Relaxed structures from a DFT study of Co on C's site at the 30° Shockley partial in C (Fd-3m)

They can include metastable forms and reference structures, such as a clean host or a free molecule. Learned potentials proposed many of the starting structures, and made any amorphous part.

The defect in the dipole's cell (C575Co, charge +1), relaxed in r2SCAN:
576
Lattice="13.4648 -12.3769 0.6472 12.7765 12.3769 -0.4994 0 0 10.0687" pbc="T T T"
C 7.86 4.347 -0.156
C 7.861 5.908 -0.169
C 10.814 3.851 -0.056
C 16.62 4.384 -0.079
C 12.258 5.909 -0.052
C 16.611 5.914 -0.088
C 9.332 6.426 -0.105
C 18.056 6.432 -0.13
C 9.348 7.98 -0.084
C 9.402 1.781 -0.024
C 13.774 1.801 0.009
C 10.848 2.309 -0.018
C 15.209 2.322 -0.015
C 15.18 3.862 -0.046
C 12.268 4.367 -0.044
C 13.712 6.422 -0.049
C 13.722 7.961 -0.032
C 10.825 8.486 -0.035
C 15.172 8.471 -0.042
C 10.876 10.03 0.025
C 15.196 10.01 -0.005
C 12.342 10.547 0.042
C 8.116 -0.294 0.133
C 12.396 -0.261 0.083
C 9.508 0.236 0.075
C 8.142 -1.854 0.205
C 18.378 -4.365 0.309
C 6.736 -3.942 0.311
C 6.735 -2.456 0.302
C 5.281 -4.429 0.373
C 19.853 -3.838 0.382
C 19.857 -2.26 0.377
C 3.853 -1.86 0.469
C 21.391 -1.761 0.617
C 3.886 -0.283 0.561
C 2.505 0.25 0.626
C 2.629 1.815 0.743
C 25.885 -0.262 0.769
C 24.468 0.271 0.807
C 4.13 2.315 0.805
C 21.511 -0.211 0.874
C 4.161 3.861 0.865
C 21.67 2.393 0.994
C 21.683 3.915 1.008
C 5.644 4.355 0.979
C 7.122 6.44 1.047
C 20.232 1.907 1.112
C 8.609 3.839 1.141
C 18.788 4.413 1.107
C 18.783 5.932 1.104
C 6.026 -0.438 1.201
C 7.183 1.742 1.155
C 15.947 1.814 1.244
C 8.639 2.292 1.188
C 17.374 2.345 1.197
C 13.003 3.855 1.223
C 17.351 3.881 1.167
C 10.071 4.363 1.18
C 14.449 4.372 1.213
C 10.065 5.911 1.172
C 14.439 5.909 1.205
C 11.529 6.424 1.202
C 15.886 6.423 1.184
C 11.542 7.968 1.223
C 15.89 7.955 1.195
C 13.005 8.479 1.238
C 14.573 -0.255 1.329
C 18.892 -0.203 1.311
C 11.656 0.251 1.331
C 16.003 0.27 1.301
C 11.593 1.795 1.265
C 13.035 2.314 1.256
C 13.042 10.023 1.284
C 14.497 10.537 1.283
C 11.753 -10.538 1.388
C 13.209 -10.026 1.388
C 13.24 -8.483 1.43
C 14.702 -7.975 1.447
C 13.231 -3.859 1.44
C 13.194 -2.318 1.406
C 10.286 -1.816 1.416
C 14.633 -1.799 1.398
C 10.226 -0.273 1.359
C 7.347 0.201 1.351
C 10.351 -7.957 1.471
C 10.354 -6.425 1.48
C 14.711 -6.431 1.465
C 11.8 -5.912 1.46
C 16.175 -5.921 1.496
C 11.786 -4.375 1.45
C 16.164 -4.372 1.485
C 8.886 -3.882 1.495
C 17.627 -3.851 1.525
C 8.86 -2.345 1.463
C 17.592 -2.302 1.477
C 6.009 -1.91 1.55
C 19.052 -1.75 1.515
C 20.215 0.435 1.462
C 19.118 -6.455 1.621
C 7.456 -5.935 1.558
C 7.45 -4.416 1.555
C 20.597 -4.368 1.69
C 4.558 -3.917 1.657
C 4.574 -2.394 1.672
C 22.081 -3.869 1.805
C 4.738 0.212 1.795
C 22.117 -2.32 1.87
C 23.621 -1.818 1.931
C 1.786 -0.271 1.867
C 0.368 0.26 1.904
C 23.742 -0.253 2.045
C 22.36 0.281 2.108
C 4.865 1.763 2.06
C 22.391 1.859 2.198
C 6.386 2.245 2.304
C 6.385 3.82 2.287
C 20.959 4.427 2.29
C 7.858 5.916 2.343
C 19.504 2.454 2.359
C 19.503 3.939 2.351
C 7.859 4.351 2.358
C 16.622 4.385 2.437
C 16.612 5.916 2.429
C 9.329 6.43 2.411
C 18.058 6.432 2.387
C 9.341 7.984 2.433
C 18.117 0.295 2.523
C 9.394 1.779 2.496
C 13.776 1.802 2.525
C 18.094 1.855 2.453
C 10.845 2.307 2.501
C 15.211 2.323 2.501
C 10.812 3.85 2.461
C 15.182 3.862 2.47
C 12.267 4.367 2.473
C 12.258 5.909 2.465
C 13.713 6.422 2.468
C 13.723 7.963 2.484
C 10.817 8.488 2.482
C 15.177 8.473 2.474
C 10.856 10.032 2.535
C 15.209 10.015 2.51
C 13.914 -10.55 2.633
C 12.402 -0.261 2.598
C 16.725 -0.239 2.583
C 9.468 0.238 2.606
C 13.833 0.259 2.577
C 12.329 10.547 2.558
C 11.05 -10.012 2.673
C 15.387 -10.036 2.656
C 11.071 -8.473 2.709
C 15.424 -8.493 2.706
C 12.521 -7.965 2.699
C 12.527 -6.426 2.714
C 13.981 -5.915 2.718
C 9.617 -4.386 2.741
C 13.968 -4.373 2.708
C 11.055 -3.865 2.709
C 15.421 -3.858 2.719
C 11.023 -2.325 2.676
C 15.381 -2.315 2.678
C 8.119 -1.836 2.727
C 12.456 -1.804 2.652
C 16.825 -1.786 2.682
C 8.024 -0.302 2.66
C 16.899 -7.99 2.755
C 8.184 -6.435 2.793
C 16.91 -6.438 2.774
C 9.628 -5.917 2.751
C 18.381 -5.927 2.841
C 18.379 -4.363 2.823
C 6.717 -3.899 2.832
C 6.702 -2.354 2.823
C 5.278 -4.42 2.891
C 19.855 -3.834 2.894
C 19.86 -2.265 2.869
C 3.888 -1.86 2.983
C 21.399 -1.777 3.117
C 3.991 -0.303 3.066
C 2.553 0.245 3.125
C 20.269 0.433 3.17
C 25.871 -0.262 3.295
C 21.582 -0.221 3.324
C 24.45 0.269 3.331
C 2.641 1.81 3.254
C 4.135 2.307 3.317
C 4.164 3.858 3.378
C 20.256 1.905 3.535
C 21.678 2.398 3.49
C 21.687 3.918 3.519
C 5.644 4.354 3.493
C 18.787 4.415 3.634
C 18.783 5.933 3.629
C 7.121 6.441 3.563
C 7.161 1.735 3.681
C 8.632 2.285 3.706
C 17.37 2.351 3.715
C 8.605 3.834 3.656
C 13.003 3.855 3.74
C 17.349 3.884 3.688
C 10.07 4.361 3.697
C 14.449 4.371 3.729
C 10.064 5.91 3.687
C 14.438 5.908 3.721
C 11.528 6.423 3.718
C 15.885 6.422 3.701
C 11.541 7.968 3.737
C 15.889 7.952 3.713
C 18.962 -0.196 3.75
C 11.66 0.252 3.84
C 15.993 0.272 3.822
C 11.594 1.795 3.78
C 15.944 1.816 3.764
C 13.036 2.314 3.772
C 13.005 8.479 3.753
C 13.042 10.022 3.794
C 14.499 10.537 3.794
C 11.747 -10.54 3.907
C 13.206 -10.026 3.907
C 13.239 -8.483 3.948
C 13.193 -2.318 3.922
C 10.288 -1.816 3.928
C 14.631 -1.798 3.911
C 10.233 -0.271 3.866
C 14.568 -0.254 3.852
C 7.27 0.199 3.935
C 10.353 -7.955 3.986
C 14.701 -7.974 3.964
C 10.354 -6.425 3.997
C 14.711 -6.43 3.982
C 11.8 -5.912 3.977
C 16.175 -5.919 4.013
C 11.787 -4.375 3.967
C 16.165 -4.37 4
C 8.887 -3.882 4.006
C 13.231 -3.859 3.957
C 17.63 -3.847 4.037
C 8.862 -2.345 3.975
C 17.595 -2.293 3.981
C 19.06 -1.733 3.981
C 19.117 -6.456 4.136
C 7.457 -5.935 4.068
C 7.451 -4.416 4.062
C 20.593 -4.365 4.207
C 4.554 -3.92 4.179
C 4.564 -2.401 4.208
C 5.984 -1.907 4.16
C 22.075 -3.866 4.327
C 22.106 -2.315 4.39
C 1.797 -0.272 4.371
C 4.659 0.218 4.378
C 0.378 0.259 4.408
C 23.605 -1.813 4.451
C 5.97 -0.435 4.524
C 23.694 -0.248 4.577
C 22.254 0.3 4.634
C 4.843 1.772 4.588
C 22.356 1.858 4.715
C 6.378 2.255 4.824
C 6.382 3.821 4.804
C 20.962 4.418 4.806
C 19.536 2.354 4.87
C 19.522 3.898 4.864
C 7.86 4.346 4.872
C 7.861 5.904 4.853
C 16.611 5.915 4.946
C 9.331 6.426 4.927
C 18.055 6.433 4.904
C 9.344 7.981 4.948
C 18.194 0.328 5.009
C 9.402 1.781 5.01
C 13.773 1.802 5.043
C 18.111 1.847 4.958
C 10.848 2.309 5.016
C 15.208 2.324 5.018
C 10.814 3.851 4.977
C 15.18 3.862 4.988
C 12.268 4.367 4.99
C 16.62 4.385 4.955
C 12.258 5.909 4.982
C 13.712 6.422 4.985
C 13.721 7.961 5.001
C 10.821 8.487 4.996
C 15.172 8.471 4.991
C 10.866 10.031 5.044
C 15.195 10.01 5.028
C 13.918 -10.55 5.146
C 12.395 -0.261 5.117
C 16.756 -0.235 5.08
C 9.508 0.236 5.109
C 13.827 0.258 5.095
C 12.338 10.547 5.069
C 11.037 -10.017 5.191
C 15.39 -10.038 5.17
C 11.066 -8.476 5.226
C 15.425 -8.494 5.221
C 12.519 -7.967 5.216
C 12.526 -6.427 5.231
C 13.981 -5.915 5.234
C 13.968 -4.373 5.225
C 11.054 -3.864 5.226
C 15.421 -3.856 5.234
C 11.02 -2.325 5.194
C 15.376 -2.312 5.189
C 8.142 -1.854 5.239
C 12.454 -1.804 5.169
C 16.814 -1.779 5.177
C 8.116 -0.294 5.167
C 16.899 -7.993 5.271
C 8.181 -6.434 5.31
C 16.909 -6.44 5.289
C 9.627 -5.917 5.268
C 9.614 -4.385 5.258
C 18.375 -4.365 5.339
C 6.736 -3.942 5.345
C 6.735 -2.456 5.337
C 18.38 -5.93 5.356
C 5.281 -4.429 5.408
C 19.843 -3.836 5.409
C 19.836 -2.25 5.372
C 3.853 -1.861 5.503
C 3.886 -0.283 5.595
C 21.377 -1.759 5.651
C 2.505 0.25 5.659
C 25.883 -0.262 5.799
C 24.466 0.271 5.834
C 2.629 1.814 5.777
C 4.129 2.313 5.839
C 21.507 -0.212 5.906
C 4.159 3.858 5.898
C 21.669 2.394 6.024
C 21.682 3.915 6.04
C 5.642 4.35 6.011
C 20.232 1.907 6.145
C 18.788 4.413 6.142
C 18.783 5.932 6.139
C 7.128 6.413 6.07
C 6.026 -0.438 6.236
C 7.183 1.742 6.189
C 8.639 2.291 6.221
C 17.373 2.347 6.229
C 8.609 3.838 6.173
C 17.351 3.881 6.201
C 10.072 4.362 6.214
C 14.449 4.371 6.247
C 10.065 5.91 6.204
C 14.439 5.909 6.239
C 11.529 6.424 6.236
C 15.886 6.423 6.219
C 15.89 7.954 6.229
C 18.863 -0.169 6.302
C 16.002 0.273 6.333
C 11.593 1.795 6.3
C 15.946 1.815 6.277
C 13.035 2.314 6.291
C 13.003 3.854 6.258
C 11.542 7.969 6.255
C 13.005 8.48 6.271
C 13.041 10.023 6.314
C 14.496 10.537 6.315
C 11.752 -10.538 6.419
C 13.209 -10.026 6.421
C 13.196 -2.317 6.439
C 14.636 -1.798 6.428
C 18.936 -1.671 6.372
C 10.226 -0.272 6.394
C 14.573 -0.254 6.362
C 7.347 0.201 6.385
C 11.657 0.252 6.366
C 13.24 -8.484 6.464
C 10.351 -7.957 6.504
C 14.702 -7.975 6.48
C 10.354 -6.425 6.514
C 14.711 -6.431 6.498
C 11.801 -5.912 6.494
C 16.174 -5.922 6.529
C 11.787 -4.375 6.484
C 16.163 -4.372 6.518
C 8.886 -3.882 6.529
C 13.233 -3.859 6.474
C 8.86 -2.345 6.498
C 17.565 -2.296 6.49
C 10.287 -1.816 6.451
C 20.214 0.431 6.484
C 7.456 -5.935 6.593
C 7.451 -4.416 6.589
C 17.626 -3.851 6.552
C 6.009 -1.91 6.584
C 19.116 -6.464 6.652
C 20.602 -4.402 6.717
C 4.558 -3.917 6.691
C 4.573 -2.394 6.706
C 22.088 -3.878 6.846
C 4.738 0.212 6.829
C 22.132 -2.324 6.908
C 1.786 -0.271 6.9
C 0.368 0.26 6.936
C 23.645 -1.812 6.958
C 23.75 -0.248 7.075
C 22.371 0.299 7.133
C 4.864 1.763 7.094
C 22.395 1.866 7.227
C 6.386 2.243 7.338
C 6.385 3.818 7.322
C 20.96 4.426 7.324
C 19.505 2.45 7.393
C 19.504 3.937 7.386
C 7.861 4.346 7.393
C 7.862 5.906 7.378
C 9.332 6.425 7.447
C 18.058 6.432 7.422
C 9.394 1.779 7.53
C 18.094 1.855 7.488
C 10.845 2.306 7.535
C 15.212 2.322 7.536
C 10.812 3.849 7.495
C 15.182 3.861 7.505
C 12.267 4.367 7.507
C 16.623 4.383 7.473
C 12.258 5.909 7.499
C 16.612 5.915 7.464
C 13.713 6.422 7.503
C 9.348 7.98 7.469
C 13.724 7.963 7.518
C 10.823 8.487 7.517
C 15.177 8.473 7.508
C 15.208 10.015 7.543
C 12.403 -0.261 7.633
C 16.722 -0.236 7.617
C 9.468 0.238 7.64
C 13.835 0.258 7.612
C 18.112 0.299 7.552
C 13.777 1.801 7.56
C 10.868 10.033 7.571
C 12.337 10.547 7.592
C 13.914 -10.55 7.666
C 11.053 -10.009 7.705
C 15.386 -10.037 7.69
C 11.072 -8.472 7.742
C 15.422 -8.496 7.74
C 12.522 -7.964 7.733
C 12.528 -6.425 7.748
C 13.969 -4.373 7.742
C 11.056 -3.865 7.743
C 11.024 -2.325 7.71
C 15.38 -2.313 7.713
C 12.458 -1.804 7.687
C 16.821 -1.781 7.716
C 8.024 -0.302 7.695
C 16.896 -7.996 7.789
C 8.184 -6.436 7.827
C 16.903 -6.447 7.808
C 9.628 -5.917 7.785
C 13.982 -5.914 7.752
C 9.617 -4.386 7.775
C 15.422 -3.857 7.754
Co 19.917 -2.223 7.825
C 8.119 -1.836 7.761
C 18.371 -5.95 7.875
C 5.278 -4.42 7.926
C 18.367 -4.386 7.861
C 19.858 -4.002 7.935
C 6.717 -3.899 7.867
C 6.702 -2.354 7.858
C 3.887 -1.86 8.017
C 3.991 -0.303 8.1
C 21.61 -1.709 8.209
C 2.552 0.245 8.159
C 20.281 0.421 8.203
C 25.875 -0.261 8.328
C 2.64 1.809 8.289
C 21.632 -0.192 8.371
C 24.457 0.272 8.366
C 4.134 2.306 8.352
C 4.162 3.856 8.413
C 21.682 2.399 8.525
C 5.644 4.349 8.53
C 20.26 1.9 8.569
C 21.687 3.918 8.553
C 7.128 6.42 8.607
C 7.161 1.735 8.717
C 8.632 2.285 8.741
C 8.605 3.835 8.693
C 17.351 3.88 8.724
C 10.071 4.36 8.732
C 18.788 4.413 8.669
C 10.065 5.909 8.723
C 18.783 5.932 8.663
C 15.885 6.422 8.736
C 15.889 7.952 8.748
C 18.96 -0.198 8.785
C 11.595 1.795 8.815
C 15.945 1.813 8.801
C 13.036 2.314 8.807
C 17.373 2.344 8.754
C 13.004 3.854 8.775
C 14.449 4.371 8.764
C 14.438 5.908 8.756
C 11.529 6.423 8.753
C 11.544 7.967 8.773
C 13.007 8.479 8.788
C 13.044 10.022 8.831
C 14.5 10.537 8.829
C 11.749 -10.537 8.942
C 13.207 -10.025 8.942
C 10.233 -0.271 8.901
C 14.57 -0.255 8.889
C 11.66 0.251 8.875
C 15.997 0.269 8.862
C 13.239 -8.483 8.982
C 10.354 -7.955 9.02
C 14.701 -7.975 8.999
C 10.355 -6.425 9.031
C 14.71 -6.431 9.017
C 11.801 -5.912 9.011
C 16.174 -5.922 9.048
C 11.787 -4.375 9.002
C 16.164 -4.373 9.037
C 8.887 -3.883 9.04
C 13.232 -3.859 8.992
C 8.862 -2.346 9.009
C 13.195 -2.318 8.958
C 17.577 -2.299 9.037
C 10.288 -1.816 8.962
C 14.635 -1.799 8.95
C 7.27 0.199 8.97
C 7.457 -5.936 9.102
C 7.451 -4.417 9.096
C 17.629 -3.855 9.08
C 19.117 -6.463 9.174
C 4.554 -3.92 9.213
C 4.563 -2.401 9.243
C 5.984 -1.907 9.195
C 18.991 -1.713 9.153
C 20.603 -4.388 9.256
C 22.09 -3.871 9.362
C 1.798 -0.272 9.406
C 4.659 0.218 9.413
C 0.379 0.259 9.444
C 22.158 -2.311 9.452
C 23.644 -1.81 9.505
C 5.97 -0.435 9.559
C 23.709 -0.243 9.62
C 4.843 1.772 9.623
C 22.272 0.317 9.68
C 22.362 1.865 9.755
C 6.382 3.822 9.841
C 20.962 4.417 9.841
C 6.378 2.255 9.86
C 19.538 2.349 9.907
C 19.523 3.895 9.898
C 18.117 1.836 10.003
C 16.76 -0.243 10.124
C 13.828 0.258 10.131
C 18.203 0.305 10.075
C 13.919 -10.55 10.181
C 11.041 -10.013 10.227
C 15.39 -10.038 10.205
C 11.02 -2.325 10.228
C 15.377 -2.314 10.234
C 12.455 -1.805 10.204
C 16.818 -1.787 10.245
C 11.067 -8.474 10.261
C 15.425 -8.494 10.256
C 12.52 -7.966 10.251
C 16.899 -7.993 10.306
C 8.181 -6.435 10.344
C 12.527 -6.426 10.266
C 16.91 -6.44 10.325
C 9.627 -5.918 10.303
C 13.981 -5.915 10.27
C 9.614 -4.386 10.293
C 13.968 -4.373 10.26
C 11.054 -3.864 10.26
C 15.421 -3.858 10.273
C 18.381 -5.93 10.394
